With r²SCAN + T-matrix and Boltzmann transport, we obtain for the Al_i defect in 4H-SiC (4H, q = +3, n_def = 1×10²⁰ cm⁻³, T = 300 K, RTA without phonon-carrier scattering) (remark: this method missed its lab check on dopants that give free carriers; the defect's scattering is probably a little low) a vibrational frequency below which modes carry 50% of the phonon heat flux of 3.6 THz and a mean free path below which phonons carry 50% of the heat of 1200 nm.

Calculations on H_i near the interfaces of the Hf0.5Zr0.5O2/SiO2/Si(001) stack (0.3 Å into the amorphous SiO2 from interface 4, the lower (001) face of Si against SiO2, bonded to 1 O at charge +1, bonded to 1 Si at charge -1) with HSE06 (remark: one site in one model; one charge is only metastable; this method missed its lab check) yield an E_t − E_v (+1/0), Si of 1.28 eV, a trap depth below the Si conduction band, +1/0 transition of -0.16 eV, an E(+1/0) − E_V, with E_V of amorphous Hf0.5Zr0.5O2 of 4.57 eV, an E_C − E_t (+1/0, a-Hf0.5Zr0.5O2) of 0.74 eV, an E(+1/0) − E_V, with E_V of amorphous SiO2 of 5.06 eV and an E_C − E_t (+1/0, a-SiO2) of 2.41 eV.

Calculations on the etch step HF(g) → F (on 1 Al) + H (on 1 Al and 2 Ni) (HF breaking its H-F bond) on bare NiAl(110) (0.92 nm² cell) with r²SCAN+rVV10 (remark: not checked against measurements) yield an intrinsic activation energy (relative to the adsorbed reactant) of 0.10 eV, a transition-state energy relative to the separated reactants of -0.18 eV, a reverse activation barrier, E_a,rev of 1.33 eV and a largest cumulative energy rise between any state and a later one on the reaction pathway of 0.10 eV.

With LAK on r²SCAN geometries, we obtain for an In atom (bonded to 6 O; 3.72 Å from the defect) at interstitial H (charge -1; as a hydroxyl; nearest metals In at 2.6 Å, In at 2.8 Å, Ga at 2.9 Å, Ga at 3.0 Å and Ga at 3.4 Å) in amorphous In-Ga oxide (In:Ga = 1:2) (remark: such values missed their lab check, which had only other elements; a learned potential made the glass; metals trap two of the electrons, and in HSE06 such forms are almost never as stable as charge +1) a ¹¹⁵In nuclear quadrupole coupling constant (C_Q) of 272 MHz.

With r2SCAN, we obtain for Pbca Hf0.5Zr0.5O2 doped with W on 6.25% of cation sites, charge-compensated by vacancies on 3.12% of cation sites (zero pressure, one Zr15Hf14W2O64 SQS) (remark: not checked against measurements) a shortest cell edge in the pseudocubic setting of 5.020 Å, a middle pseudocubic lattice parameter of 5.066 Å and a long-axis lattice parameter of the pseudocubic cell of 5.240 Å.

Calculations on a vacuum-separated Hf0.5Zr0.5O2 (100) slab containing 6 cation planes and constructed from the non-centrosymmetric orthorhombic structure (space group Pca2_1) (polar axis c, Hf and Zr in alternate planes, 1×2 cell, bare, doped with 1 Ge for Hf per 51 Å² cell, dopants in the outermost cation layer at the face with the lower vacuum level before doping) with r²SCAN+rVV10 (remark: this method missed its lab check; the doped film is only metastable; includes the doped film's leaving its phase with the dopants in the middle) yield a segregation energy from the film's middle (negative if favorable) of -0.529 eV per Ge.

With RPBE on rescaled rev-vdW-DF2 geometries, we obtain for Pt in place of one Al atom in the top plane of the Al-terminated Al3Ta(110) surface (remark: the same calculation in rev-vdW-DF2 missed its lab check on pure metals) a reaction energy ΔE for host + Pt(s) → Pt-substituted host + Al(s) of -0.84 eV and an E_seg (vs. equivalent site 5.3 Å deep, negative when this site is preferred) of -0.05 eV.

With HSE06 on r²SCAN geometries, we obtain for an In atom (bonded to 5 O at 2.06 to 2.22 Å) in a-InGaZnO (In:Ga:Zn = 1:1:2) (non-defective cell, melt-quench realization 4) (remark: such values missed their lab check, which had only other elements; a learned potential made the glass) a ¹¹⁵In nuclear quadrupole coupling constant (C_Q) of -282 MHz.

Calculations on the 12 O atoms (those within 4 Å of the defect) at an O vacancy holding one H (charge -1; as H on metal; the missing O was bonded to 1 In, 1 Ga and 2 Zn; nearest metals Ga at 1.9 Å, Zn at 2.4 Å, Zn at 2.5 Å, In at 2.9 Å and Ga at 3.4 Å) in InGaZnO4 (amorphous, quench rate = 270 K/ps) with r2SCAN (remark: not checked against measurements; a learned potential made the glass; it may ionize in a larger cell; metals trap two of the electrons, and in HSE06 such forms are almost never as stable as charge +1; without the cell's charged background, about 0.2 eV higher per unit of positive charge) yield a mean O 1s ΔBE (initial state, same atoms, defective minus defect-free) of 0.03 eV.

Calculations on a free-standing 1.02 nm thick (100) film of Al3Sc in Pm-3m (5 atomic layers, both faces Al-terminated, with 6 N atoms/nm² adsorbed in an ordered layer on the top face, 300 K, current along [011]) with r2SCAN (remark: not checked against measurements) yield a ballistic conductance per unit width of 5.41 G₀/nm, a ballistic conductance normalised to cross-sectional area of 0.411 ×10¹⁵ S/m², a ballistic conductance per area normalized to the bulk value of 0.718, a conductivity relative to bulk at the same constant relaxation time of 0.547 and a ballistic conductance normalised by that of the bare film for the same transport direction of 0.780.

Calculations on the reaction O-H* + Ru(EtCp)(dmpd) → O-Ru(EtCp)* + Hdmpd (first ligand exchange; dmpd = 2,4-dimethylpentadienyl) on hydroxylated (0001) surface of α-Al2O3 with a bridging OH density of 15.3 nm⁻² (surface cell area 1.37 nm²) with RPBE//r²SCAN+rVV10 (remark: r2SCAN+rVV10 missed its lab check on barriers; a higher saddle may lie on the way; a lower path may exist; the saddle covers only part of the step) yield an activation barrier from the adsorbed state of 3.45 eV, a transition-state energy relative to the separated reactants of 3.75 eV and a ΔE‡_rev (adsorbed products) of 0.61 eV.

Calculations on Ga in place of one Nb atom in the top plane of the Nb(110) surface with BEEF-vdW on rescaled rev-vdW-DF2 geometries (remark: the same calculation in rev-vdW-DF2 missed its lab check on pure metals) yield a substitutional incorporation energy (Ga source: gaseous GaH3 minus 3/2 H2, Nb sink: crystalline Nb) of -2.49 eV and an E_seg (vs. equivalent site 4.6 Å deep, negative when this site is preferred) of -0.47 eV.